Calculated properties

compound, symmetry, functional, remark, result
ScInAlN3, #156, rSCAN, -, calculated largest energy gap near the Fermi level 2.087 eV; calculated highest occupied to lowest unoccupied eigenvalue gap 2.087 eV
InGaSe2, #160, PBE+D3(BJ), doubtful: the gap is so narrow that the bands may be inverted, me* 0.07 mₑ